Q: What does PBEsol give for substitutional sulfur on the oxygen site (site 1 of 3) in Ba5Co5O14 (P-3m1, trigonal) (1/14 substitution)?
A: The ΔE_sub is 1.76 eV.

Q: What does PET-OMat-S (machine-learned potential) give for substitutional cadmium on the gallium site (site 2 of 2) in MgZrGa6 (P4/mmm, tetragonal) (1/24 substitution)?
A: The ΔE_sub is 0.30 eV.

Q: What does r²SCAN give for Mo substituting for Zr (site 3 of 3) in HfZr5N5 (P-1) (1 in 15)?
A: The ΔE_sub is 2.63 eV.

Task: estimate the SOGGA result for substitutional zinc on the copper site in CoAg2Cu (Pmm2, orthorhombic) (1/8 substitution) (remark: doubtful: it includes the strain energy of another functional's geometry).
Answer: ΔE_sub -0.29 eV

Q: What does mBEEF give for substitutional titanium on the vanadium site in CaVB4 (P6/mmm, hexagonal) (1/4 substitution)?
A: The ΔE_sub is -0.85 eV.

Q: What does PET-OMat-S (machine-learned potential) give for Sn substituting for Si in SrRhCoSi2 (I-4m2) (1 in 10)?
A: The ΔE_sub is 0.97 eV.

Q: What does r2SCAN-L give for substitutional bromine on the fluorine site (next to 1 Ga) in weberite-type MgAg2GaF7 (1/28 substitution) (remark: doubtful: it includes the strain energy of another functional's geometry)?
A: The ΔE_sub is 2.17 eV.

Q: What does HSE06 give for substitutional scandium on the aluminum site (site 1 of 2) in YInAl4N6 (Cm, monoclinic) (1/12 substitution)?
A: The ΔE_sub is 0.01 eV.

Q: What does r2SCAN+D3(BJ) give for Sn substituting for Al (next to 2 Ag and 10 Al) in AgAl7 (Fm-3m) (1 in 28)?
A: The ΔE_sub is 0.85 eV.

Q: What does PBEsol give for substitutional niobium on the palladium site in CsCl-type PdCu (1/16 substitution)?
A: The ΔE_sub is -0.30 eV.

Task: estimate the rev-vdW-DF2 result for substitutional tin on the gallium site (site 2 of 7) in ordered In0.125Ga0.875P0.625As0.375 (Pm, monoclinic) (1/28 substitution) (remark: doubtful: it includes the strain energy of another functional's geometry).
Answer: ΔE_sub 1.28 eV

Task: estimate the PBEsol result for Lu substituting for Sc in ScRhAu2 (P4/mmm) (1 in 8).
Answer: ΔE_sub 0.01 eV

Q: What does PBEsol give for Zn substituting for In (next to 2 Ir) in SrIrIn4 (Pmma) (1 in 16)?
A: The ΔE_sub is 0.01 eV.

Q: What does MS-PBEl give for substitutional gallium on the silicon site (site 1 of 3) in Y2FePt3Si4 (C222, orthorhombic) (1/12 substitution) (remark: doubtful: it includes the strain energy of another functional's geometry)?
A: The ΔE_sub is 0.00 eV.

Q: What does PBEsol give for substitutional antimony on the mercury site (site 1 of 4) in ordered Cd0.125Hg0.5Zn0.375Te (Cm, monoclinic) (1/12 substitution) (remark: doubtful)?
A: The ΔE_sub is 1.43 eV.

Q: What does r2SCAN+rVV10+SOC give for substitutional bismuth on the antimony site (next to 2 Nb and 8 Ti) in Ti8Nb2CrSb5 (C2, monoclinic) (1/10 substitution) (remark: doubtful: it includes the strain energy of another functional's geometry)?
A: The ΔE_sub is 1.14 eV.